Formula  Space group  Functional  Result
Co4Al11  P-1  DFT (r2SCAN)  absorption of a small sphere in water (400 to 700 nm) 9.3 μm²/μm³; absorption of a small sphere in water (700 to 1350 nm) 4.7 μm²/μm³
rhombohedral Sc16O15  R-3m  DFT (r2SCAN)  states at the Fermi level 0.48 per eV per atom
triclinic C8H8N4S  P-1  r²SCAN+rVV10  electrons per atom (filled shells, C 2p) 2.6; band centre from the valence band top (filled shells, C 2p) -5.25 eV; electrons per atom (filled shells, H 1s) 0.6; band centre from the valence band top (filled shells, H 1s) -6.71 eV; electrons per atom (filled shells, N 2p) 3.3; band centre from the valence band top (filled shells, N 2p) -5.87 eV
orthorhombic Hg2GeSe  Pmn2_1  r²SCAN+rVV10  formation energy -0.09 eV per atom
rhombohedral C8H24F6N2Tc  R-3  r²SCAN+rVV10  bulk over shear modulus 3.52; longitudinal sound speed 3.79 km/s; transverse sound speed 1.72 km/s; mean sound speed 1.94 km/s; Debye temperature 283 K; minimum lattice thermal conductivity 0.96 W/(m K)
triclinic C11H11AgN2O3S  P-1  r²SCAN+rVV10  electron density of states mass 3.8 m_e; effective density of conduction states at 300 K 1.8e+20 per cm³; distance to the next conduction band 0.50 eV; hole mass 2.8 m_e; hole density of states mass 2.8 m_e; effective density of valence states at 300 K 1.1e+20 per cm³
trigonal Ba3In2WO9  P-3m1  hybrid DFT (HSE06)  theoretical least direct gap 3.89 eV; theoretical band gap with spin-orbit coupling 3.77 eV; theoretical least direct gap with spin-orbit coupling 3.77 eV
Zr3Co8Zn  R3m  DFT (r2SCAN)  electrons per atom (filled shells, Zr 4d) 3.3; band centre from the Fermi level (filled shells, Zr 4d) -2.68 eV; electrons per atom (filled shells, Co 3d) 7.8; band centre from the Fermi level (filled shells, Co 3d) -2.52 eV; electrons per atom (filled shells, Zn 3d) 9.9; band centre from the Fermi level (filled shells, Zn 3d) -7.42 eV
tetragonal Mg3Rh2Ag  P4/mmm  DFT (r2SCAN)  nearest neighbours (Mg–Rh) 2.64 Å; nearest neighbours (Mg–Ag) 2.85 Å
LaPd4Bi4  I4/m  r²SCAN+rVV10  resistivity times mean free path along worst axis 28.3 ×10⁻¹⁶ Ω m²
orthorhombic Cu6AuGa2  Immm  DFT (r2SCAN)  unscreened plasma energy of free electrons 6.64 eV; least unscreened plasma energy over polarisations 5.75 eV; lowest plasmon 13.21 eV; plasmonic quality −ε1/ε2 at 633 nm 1.6; sunlight absorbed by an opaque piece 25 %; daylight through a 10 nm film 35 %
rhombohedral Mg2Co3CrS8  R-3m  r²SCAN shifted to the HSE06 gap  refractive index at long wavelengths 2.86; electronic permittivity 8.17; refractive index at 589 nm 3.26; birefringence at long wavelengths 0.085; birefringence at 589 nm 0.109; onset of direct absorption at 1 per μm 2.36 eV
hexagonal Y2Co3Al14  P6_3/mmc  DFT (r2SCAN)  absorption of a small sphere in water (400 to 700 nm) 11 μm²/μm³; absorption of a small sphere in water (700 to 1350 nm) 3.4 μm²/μm³
ScInF4  C2/c  r²SCAN shifted to the HSE06 gap  onset of direct absorption at 1 per μm 4.03 eV; theoretical onset above band gap 0.36 eV; onset of direct absorption at 10 per μm 4.47 eV; direct absorption at 589 nm 0.00 per μm; efficiency of an ideal solar cell 0.5 μm thick by direct absorption 0.0 %
rhombohedral La6OsO12  R-3  hybrid DFT (HSE06)  theoretical band gap 1.49 eV
monoclinic Y3CuZn3  C2/m  DFT (r2SCAN)  permittivity at 633 nm (ε1) -8.0; permittivity at 633 nm (ε2) 15
Rb2AuAs  Cmcm  r²SCAN+rVV10  mean Bader basin volume (Rb) 28.8 Å³; mean Bader basin volume (Au) 32.7 Å³; mean Bader basin volume (As) 36.8 Å³
monoclinic CaHgF5  C2/c  DFT (r2SCAN)  electron density of states mass 8.2 m_e; effective density of conduction states at 300 K 5.9e+20 per cm³; distance to the next conduction band of its spin 0.00 eV; hole mass 3.6 m_e; hole density of states mass 7.6 m_e; effective density of valence states at 300 K 5.2e+20 per cm³
tetragonal Cs2HgTe2  I4/mmm  r²SCAN+rVV10  electrons per atom (filled shells, Cs 5p) 6.0; band centre from the valence band top (filled shells, Cs 5p) -8.32 eV; electrons per atom (filled shells, Hg 5d) 9.9; band centre from the valence band top (filled shells, Hg 5d) -6.77 eV; electrons per atom (filled shells, Te 5s) 1.9; band centre from the valence band top (filled shells, Te 5s) -9.91 eV
rhombohedral InRuF6  R-3  DFT (r2SCAN)  net magnetic moment 0.12 μB per atom
orthorhombic CsOCN (cesium cyanate)  Ima2  r²SCAN shifted to the HSE06 gap  onset of direct absorption at 1 per μm 6.88 eV; theoretical onset above band gap 0.89 eV; onset of direct absorption at 10 per μm 7.39 eV; direct absorption at 589 nm 0.00 per μm; efficiency of an ideal solar cell 0.5 μm thick by direct absorption 0.0 %
rhombohedral Sc2CoZn3  R-3m  DFT (r2SCAN)  reflectance (450 nm) 49 %; reflectance (550 nm) 57 %; reflectance (633 nm) 63 %; reflectance (650 nm) 63 %
triclinic CoBO3  P-1  r²SCAN+U shifted to the HSE06 gap  refractive index at long wavelengths 1.92; electronic permittivity 3.68; refractive index at 589 nm 2.02; birefringence at long wavelengths 0.398; birefringence at 589 nm 0.497; Abbe number 10
HfTaMn2Ir2Al2  P-4m2  DFT (r2SCAN)  resistivity times mean free path along worst axis 27.4 ×10⁻¹⁶ Ω m²
Ag5Au4Sn  P-1  DFT (r2SCAN)  mean Bader basin volume (Ag) 16.4 Å³; mean Bader basin volume (Au) 19.8 Å³; mean Bader basin volume (Sn) 18.0 Å³
monoclinic NbMnP  P2_1/m  DFT (r2SCAN)  magnetisation 0.19 T; spin polarisation at Fermi level 25 %
Li2TlAlO4  I-42m  r²SCAN shifted to the HSE06 gap  refractive index at 589 nm (across c) 2.00; refractive index at 589 nm (along c) 1.94
monoclinic Tl2UPuS4  P2/m  r²SCAN+rVV10  states at the Fermi level 0.32 per eV per atom
Co5Zn  C2/m  DFT (r2SCAN)  shear modulus 75.4 GPa; Young's modulus 200 GPa; Poisson ratio 0.32; density 8.90 g/cm³; hydrostatic bulk modulus 189 GPa; universal anisotropy index 4.2
rhombohedral NiTi3S6  R-3  DFT (r2SCAN)  plasma frequency 2.03 eV; rms Fermi velocity 2.51 ×10⁵ m/s; resistivity times mean free path 31.9 ×10⁻¹⁶ Ω m²; lowest plasma frequency 1.65 eV; highest plasma frequency 2.20 eV; resistivity times mean free path along best axis 28.0 ×10⁻¹⁶ Ω m²
hexagonal Li9Mg3(PO4)4F3  P6_3  DFT (r2SCAN)  formation energy -2.80 eV per atom
monoclinic KBa2AcS4  P2/m  hybrid DFT (HSE06)  theoretical least direct gap 2.53 eV; theoretical band gap with spin-orbit coupling 2.49 eV; theoretical least direct gap with spin-orbit coupling 2.49 eV